crystal, symmetry, functional, result
Ca₂SnS₄, "Cmmm, No. 65", r2SCAN+rVV10, E_form -1.62 eV/atom
(001) CsHf₂Te₃Se surface, "P2₁/m, No. 11", r2SCAN+rVV10, work function Φ 0.83 eV